DFT-r2SCAN run on KSn4(PO4)3 (R3c, no. 161) finished: 3p orbital population per K atom (occupied states) = 6.0, VBM-referenced center of mass of the occupied K 3p partial DOS = -11.39 eV, 5s orbital population per Sn atom (occupied states) = 1.6, VBM-referenced center of mass of the occupied Sn 5s partial DOS = -3.36 eV, 5p orbital population per Sn atom (occupied states) = 1.1, VBM-referenced center of mass of the occupied Sn 5p partial DOS = -2.96 eV
r2SCAN+rVV10 run on K2Mg2S3 (C2/c) finished: 3p orbital population per K atom (occupied states) = 6.0, VBM-referenced center of mass of the occupied K 3p partial DOS = -12.75 eV, 3p orbital population per S atom (occupied states) = 5.4, VBM-referenced center of mass of the occupied S 3p partial DOS = -1.20 eV
DFT-r2SCAN run on LaPd2Pt3 (P6/mmm) finished: 5d orbital population per La atom (occupied states) = 1.9, band center ε_5d − EF of occupied La states = -3.19 eV, 4f orbital population per La atom (occupied states) = 0.2, band center ε_4f − EF of occupied La states = -2.28 eV, 4d orbital population per Pd atom (occupied states) = 9.2, band center ε_4d − EF of occupied Pd states = -2.98 eV
DFT-r2SCAN run on Sr2LaZn2 (P4/mbm, no. 127) finished: 5d orbital population per La atom (occupied states) = 3.1, band center ε_5d − EF of occupied La states = -1.03 eV, 4f orbital population per La atom (occupied states) = 0.1, band center ε_4f − EF of occupied La states = -0.62 eV, 3d orbital population per Zn atom (occupied states) = 10, band center ε_3d − EF of occupied Zn states = -7.26 eV
DFT-r2SCAN run on YbMn2Si2 (I4/mmm, no. 139) finished: 3p orbital population per Si atom (occupied states) = 3.2, band center ε_3p − EF of occupied Si states = -3.35 eV
DFT-r2SCAN run on La2IrPdP2O2 (P-4m2) finished: 5d orbital population per La atom (occupied states) = 1.4, band center ε_5d − EF of occupied La states = -4.38 eV, 4f orbital population per La atom (occupied states) = 0.2, band center ε_4f − EF of occupied La states = -3.54 eV, 5d orbital population per Ir atom (occupied states) = 8.0, band center ε_5d − EF of occupied Ir states = -3.74 eV
DFT-r2SCAN run on Cu2Zn (Cmcm, no. 63) finished: 3d orbital population per Cu atom (occupied states) = 9.8, band center ε_3d − EF of occupied Cu states = -3.25 eV, 3d orbital population per Zn atom (occupied states) = 10, band center ε_3d − EF of occupied Zn states = -7.75 eV
DFT-r2SCAN run on ordered Mg4In0.5Ga2.5 (I-4, no. 82) finished: 5s orbital population per In atom (occupied states) = 1.7, band center ε_5s − EF of occupied In states = -5.23 eV, 5p orbital population per In atom (occupied states) = 2.7, band center ε_5p − EF of occupied In states = -2.31 eV, 4s orbital population per Ga atom (occupied states) = 1.7, band center ε_4s − EF of occupied Ga states = -6.00 eV
DFT-r2SCAN run on ThTiPt4Al2 (R-3m, no. 166) finished: 6d orbital population per Th atom (occupied states) = 2.7, band center ε_6d − EF of occupied Th states = -2.85 eV, 5f orbital population per Th atom (occupied states) = 0.5, band center ε_5f − EF of occupied Th states = -2.25 eV, 3d orbital population per Ti atom (occupied states) = 2.8, band center ε_3d − EF of occupied Ti states = -3.44 eV
DFT-r2SCAN run on RhPt2Cu (P4/mmm, no. 123) finished: 4d orbital population per Rh atom (occupied states) = 8.3, band center ε_4d − EF of occupied Rh states = -2.38 eV, 5d orbital population per Pt atom (occupied states) = 8.9, band center ε_5d − EF of occupied Pt states = -3.59 eV, 3d orbital population per Cu atom (occupied states) = 9.7, band center ε_3d − EF of occupied Cu states = -2.42 eV
DFT-r2SCAN run on La4O4BrCl3 (P4mm, no. 99) finished: 5d orbital population per La atom (occupied states) = 1.2, VBM-referenced center of mass of the occupied La 5d partial DOS = -1.87 eV, 4f orbital population per La atom (occupied states) = 0.2, VBM-referenced center of mass of the occupied La 4f partial DOS = -0.96 eV, 2p orbital population per O atom (occupied states) = 4.7, VBM-referenced center of mass of the occupied O 2p partial DOS = -1.15 eV
DFT-r2SCAN run on ordered MgIn0.5Ga1.5 (C2/c, no. 15) finished: 5s orbital population per In atom (occupied states) = 1.3, band center ε_5s − EF of occupied In states = -5.27 eV, 5p orbital population per In atom (occupied states) = 2.4, band center ε_5p − EF of occupied In states = -3.37 eV, 4s orbital population per Ga atom (occupied states) = 1.4, band center ε_4s − EF of occupied Ga states = -5.58 eV
DFT-r2SCAN run on BaNi2Ge2 (Cmcm, no. 63) finished: 5p orbital population per Ba atom (occupied states) = 6.0, band center ε_5p − EF of occupied Ba states = -13.72 eV, 3d orbital population per Ni atom (occupied states) = 8.9, band center ε_3d − EF of occupied Ni states = -1.98 eV, 4s orbital population per Ge atom (occupied states) = 1.6, band center ε_4s − EF of occupied Ge states = -8.74 eV
r2SCAN+rVV10 run on Na2Pb3ThS6 (C2/m, no. 12) finished: 6s orbital population per Pb atom (occupied states) = 2.0, VBM-referenced center of mass of the occupied Pb 6s partial DOS = -6.72 eV, 6p orbital population per Pb atom (occupied states) = 1.5, 6d orbital population per Th atom (occupied states) = 2.3, 5f orbital population per Th atom (occupied states) = 0.7, VBM-referenced center of mass of the occupied Th 5f partial DOS = -1.53 eV
DFT-r2SCAN run on Zr4AuC2Bi (P-6m2, no. 187) finished: 6s orbital population per Bi atom (occupied states) = 1.7, band center ε_6s − EF of occupied Bi states = -11.83 eV, 6p orbital population per Bi atom (occupied states) = 3.4, band center ε_6p − EF of occupied Bi states = -3.72 eV
r2SCAN+rVV10 run on Te2O3F3 (R-3, no. 148) finished: 5s orbital population per Te atom (occupied states) = 1.3, VBM-referenced center of mass of the occupied Te 5s partial DOS = -7.89 eV, 5p orbital population per Te atom (occupied states) = 1.6, VBM-referenced center of mass of the occupied Te 5p partial DOS = -4.44 eV, 2p orbital population per O atom (occupied states) = 5.0, VBM-referenced center of mass of the occupied O 2p partial DOS = -2.55 eV
DFT-r2SCAN run on SrLaAuZn (P4mm, no. 99) finished: 5d orbital population per La atom (occupied states) = 2.7, band center ε_5d − EF of occupied La states = -1.99 eV, 4f orbital population per La atom (occupied states) = 0.2, band center ε_4f − EF of occupied La states = -1.60 eV, 5d orbital population per Au atom (occupied states) = 9.7, band center ε_5d − EF of occupied Au states = -4.72 eV
DFT-r2SCAN run on SrPd2ZnAl (I-4m2, no. 119) finished: 4d orbital population per Pd atom (occupied states) = 9.5, band center ε_4d − EF of occupied Pd states = -3.33 eV, 3d orbital population per Zn atom (occupied states) = 10, band center ε_3d − EF of occupied Zn states = -7.38 eV, 3p orbital population per Al atom (occupied states) = 2.4, band center ε_3p − EF of occupied Al states = -3.02 eV
DFT-r2SCAN run on CuAlSeS (I212121, no. 24) finished: 3d orbital population per Cu atom (occupied states) = 9.8, VBM-referenced center of mass of the occupied Cu 3d partial DOS = -1.55 eV, 3p orbital population per Al atom (occupied states) = 1.6, 4p orbital population per Se atom (occupied states) = 4.8, VBM-referenced center of mass of the occupied Se 4p partial DOS = -3.67 eV, 3p orbital population per S atom (occupied states) = 4.8
DFT-r2SCAN run on Y8C3OS4 (R-3m, no. 166) finished: 4d orbital population per Y atom (occupied states) = 1.8, band center ε_4d − EF of occupied Y states = -3.42 eV, 2p orbital population per C atom (occupied states) = 3.4, band center ε_2p − EF of occupied C states = -2.18 eV, 2p orbital population per O atom (occupied states) = 5.0, band center ε_2p − EF of occupied O states = -5.61 eV
DFT-r2SCAN run on Rh5Pt4Ga4 (I4/m, no. 87) finished: 4d orbital population per Rh atom (occupied states) = 8.3, band center ε_4d − EF of occupied Rh states = -2.51 eV, 5d orbital population per Pt atom (occupied states) = 9.0, band center ε_5d − EF of occupied Pt states = -3.39 eV, 4s orbital population per Ga atom (occupied states) = 1.1, band center ε_4s − EF of occupied Ga states = -7.56 eV
DFT-r2SCAN run on Zr3CBiN (P-3m1, no. 164) finished: 4d orbital population per Zr atom (occupied states) = 2.8, band center ε_4d − EF of occupied Zr states = -3.20 eV, 2p orbital population per C atom (occupied states) = 3.3, band center ε_2p − EF of occupied C states = -3.39 eV, 6s orbital population per Bi atom (occupied states) = 1.7, band center ε_6s − EF of occupied Bi states = -11.86 eV
r2SCAN+U run on CsFeMo2O8 (P-3, no. 147) finished: 2p orbital population per O atom (occupied states) = 4.8, VBM-referenced center of mass of the occupied O 2p partial DOS = -1.88 eV
DFT-r2SCAN run on Ca3Ni2Ge3 (Cmcm, no. 63) finished: 3d orbital population per Ni atom (occupied states) = 8.9, band center ε_3d − EF of occupied Ni states = -1.85 eV, 4s orbital population per Ge atom (occupied states) = 1.7, band center ε_4s − EF of occupied Ge states = -8.41 eV, 4p orbital population per Ge atom (occupied states) = 3.6, band center ε_4p − EF of occupied Ge states = -2.33 eV